3C-SiC (F-43m), Cd on Si's site, charge -2
functional: r2SCAN + T-matrix
remark: not checked against measurements; the defect's scattering is probably a little low; a charged defect's resonance can depend on the cell's size
lowest resonance frequency in phonon scattering from the phase shifts, including broad resonances: 4.1 THz

GaN, As-Be pair (As_N–Be_Ga), charge 0, spin 1/2, about Cs symmetry, nucleus: Ga with 4 N at 1.97 to 1.98 Å, 3.14 Å from the atom with the most spin
functional: r2SCAN on HSE06 geometries
nuclear quadrupole coupling constant (NQCC) of gallium-69: 7.23 MHz
spin density integrated over the atom's Voronoi cell: -0.001 electrons

Ga-site-doped InGaZnO4 (R3m, Nb/(Nb + Ga) = 4 at.%, N_Nb = 4.9×10²⁰ cm⁻³), crystal with separate Ga and Zn layers, neutral dopants in a periodic supercell, undoped r2SCAN lattice parameters, Cs site symmetry, without SOC
functional: r²SCAN
remark: the same calculation in HSE06 missed its lab check
calculated Eg(charged) − Eg(neutral) for the undoped host with as many extra electrons in jellium: -0.002 eV
absorption-edge upshift ΔE (undoped host + jellium, same electron concentration n): 1.145 eV
electron optical effective mass (undoped host, same electron concentration, jellium background): 0.413 m_0
unscreened plasma frequency of the undoped host with the same number of electrons in a jellium background: 1.81 eV

baddeleyite-type HfO2, N-N pair (N_O–N_O), O sites with 4 Hf ligands, mean bond length 2.20 Å, and 4 Hf ligands, mean bond length 2.20 Å, net spin moment 1 μB when the charge is -1 and 0 μB when it is -2, metastable geometry at charge -2
functional: r2SCAN + one-dimensional multiphonon theory with HSE06 coupling
remark: one charge is never the lowest (negative U); the pair isn't bound at some charges; the host also self-traps holes; from an extrapolated curve; other routes probably dominate; depends on where the coupling is taken; such values missed their lab check badly, and real capture can be far faster
hole-capture cross section of the -2 charge state at 300 K, direct multiphonon process: 2.6e-17 cm²